DFT results

AuTlS2 [P4/mbm], (100) surface, 11.1 Å film by HSE06 -> calculated band gap 0.9 eV